Simulation summary

Q: What does HSE06//r2SCAN+rVV10 give for hydroxylated α-Al2O3(1-102), with 4.1 terminal OH and 4.1 bridging OH per nm², after adsorbing 3.3 HCl per nm² (1.22 nm² cell) (remark: the starting surface has a lower form)?
A: The energy of the highest occupied electronic state in the slab's upper half, with the vacuum level at zero is -7.77 eV and the vacuum-referenced CBM projected on the upper half of the slab is -1.30 eV.

Task: estimate the HSE06//r2SCAN+rVV10 result for GaN(10-10) terminated by one OH per top Ga and one H per top N, after OH→Br substitution of 6.1 per nm² (A = 0.99 nm² per surface cell).
Answer: energy of the highest occupied electronic state in the slab's upper half, with the vacuum level at zero -6.76 eV and vacuum-referenced CBM projected on the upper half of the slab -4.29 eV

Task: estimate the HSE06//r2SCAN+rVV10 result for Ge(100)-(2×1), with one H on each dimer atom, after replacing 3.1 H per nm² by Cl (1.28 nm² cell) (remark: r2SCAN+rVV10 missed its lab check on level shifts).
Answer: energy of the highest occupied electronic state in the slab's upper half, with the vacuum level at zero -6.16 eV and vacuum-referenced CBM projected on the upper half of the slab -4.38 eV

Q: What does r2SCAN+rVV10 give for the (0001) face of β-Si3N4 (6.0 OH + 6.0 NH per nm²) after adsorption of 1.3 HF per nm² (A = 1.50 nm² per surface cell) (remark: a rebuilt layer, which a real surface needn't reach; the starting surface has a lower form)?
A: The energy of the highest occupied electronic state in the slab's upper half, with the vacuum level at zero is -5.62 eV and the vacuum-referenced CBM projected on the upper half of the slab is -0.99 eV.

Q: What does r2SCAN+rVV10 give for restructured a-SiO2 terminated by free OH after adsorption of 5.5 HCl molecules per nm² (A = 1.45 nm² per surface cell) (remark: a rebuilt layer, which a real surface needn't reach; one patch of a glass that a learned potential made)?
A: The energy of the highest occupied electronic state in the slab's upper half, with the vacuum level at zero is -8.10 eV and the vacuum-referenced CBM projected on the upper half of the slab is -2.57 eV.

Task: estimate the r2SCAN+rVV10 result for initially bare GaAs(110), after adsorbing 11.8 F per nm² (1.35 nm² cell) (remark: a rebuilt layer, which a real surface needn't reach; this method missed its lab check on level shifts).
Answer: energy of the highest occupied electronic state in the slab's upper half, with the vacuum level at zero -6.98 eV and vacuum-referenced CBM projected on the upper half of the slab -5.45 eV

Task: estimate the r2SCAN+rVV10 result for the initially bare (100) surface of MgO after O→S exchange of 8.5 per nm² (A = 1.41 nm² per surface cell) (remark: a rebuilt layer, which a real surface needn't reach).
Answer: energy of the highest occupied electronic state in the slab's upper half, with the vacuum level at zero -6.31 eV and vacuum-referenced CBM projected on the upper half of the slab -2.92 eV

Task: estimate the HSE06//r2SCAN+rVV10 result for F-substituted AlN(0001) (2.0 N per nm² → 3 F each, F/Al_top = 3/4) (A = 1.00 nm² per surface cell) (remark: a rebuilt layer, which a real surface needn't reach; the polar slab has an unscreened field).
Answer: energy of the highest occupied electronic state in the slab's upper half, with the vacuum level at zero -7.70 eV and vacuum-referenced CBM projected on the upper half of the slab -2.74 eV

Task: estimate the r2SCAN+rVV10 result for initially unpassivated, dimerized silicon (100) in the buckled p(2×2) structure, after adsorbing 5.1 iodine atoms per nm² (A = 1.18 nm² per surface cell) (remark: this method missed its lab check on level shifts).
Answer: energy of the highest occupied electronic state in the slab's upper half, with the vacuum level at zero -5.56 eV and vacuum-referenced CBM projected on the upper half of the slab -4.56 eV

Q: What does HSE06//r2SCAN+rVV10 give for the initially bare anatase TiO2(001) surface at an adsorbed HBr coverage of 0.8 nm⁻² (A = 1.28 nm² per surface cell) (remark: a rebuilt layer, which a real surface needn't reach; the starting surface has a lower form)?
A: The energy of the highest occupied electronic state in the slab's upper half, with the vacuum level at zero is -8.19 eV and the vacuum-referenced CBM projected on the upper half of the slab is -4.56 eV.